First-principles data

Crystal  Symmetry  Theory  ε(0)
CaAl2O4  P21  r²SCAN+rVV10  8.6
tetragonal MnCa4S5  I-4  r²SCAN+rVV10, with HSE06's ε∞  6.2
chalcopyrite BeSnAs2  I-42d  r2SCAN  13.3
orthorhombic InYSe3  Pnma  r²SCAN+rVV10  23.8